Within DD-PBE0 on HSE06 geometries, the (Si_{Al}–Zr_{Al}) defect complex in AlN (charge +1, spin 1/2, about C1 symmetry, nucleus: Al with 4 N at 1.87 to 1.92 Å, 2.99 Å from the atom with the most spin) (remark: the isotropic part lacks core polarization) is found to have a ²⁷Al isotropic hyperfine coupling constant of 24.7 MHz and a ²⁷Al dipolar hyperfine coupling b (A_∥ = a_iso + 2b) of -0.35 MHz.
Within PBEsol on HSE06 geometries, the (Y_{Al}–O_{i}) defect complex in α-Al2O3 (R-3c) (charge +2, spin 1, about C1 symmetry, nucleus: Al with 6 O at 1.80 to 2.04 Å, 3.19 Å from the atom with the most spin) (remark: the isotropic part lacks core polarization) is found to have a ²⁷Al isotropic hyperfine coupling constant of 8.34 MHz and a ²⁷Al dipolar hyperfine coupling b (A_∥ = a_iso + 2b) of 2.26 MHz.